compound & method & remark & result \\
\hline
amorphous Hf44W37Al19 oxide & r²SCAN with HSE06's shift & a learned potential made the glass & theoretical optical gap E_opt from Tauc extrapolation 4.22 eV; refractive index n at λ = 633 nm 1.948 \\
glassy Si₀.₅₂B₀.₂₈Ba₀.₁Ge₀.₁O₁.₇₆ & DFT (r2SCAN) & a learned potential made the glass & εs 5.21 \\